Simulation summary

At the LAK on r2SCAN geometries level, an H atom (neighbours Ga at 1.61 Å (which has 3 O), Zn at 1.72 Å (3 O); nearest O at 2.54 and 2.77 Å) at an O vacancy holding one H (charge +1; as H on metal; the missing O was bonded to 2 Ga and 1 Zn; nearest metals Ga at 1.7 Å, Zn at 1.8 Å, Ga at 2.1 Å, Zn at 3.6 Å and In at 3.6 Å) in a-InGaZnO$_{4}$ cooled at a rate of 3 × 10¹² K/s (remark: such values missed their lab check, which had only other elements; a learned potential made the glass; includes a lasting rearrangement of the glass) shows a ²H quadrupole coupling C_Q (eQV_zz/h) of 0.103 MHz and a η (EFG) of 0.12.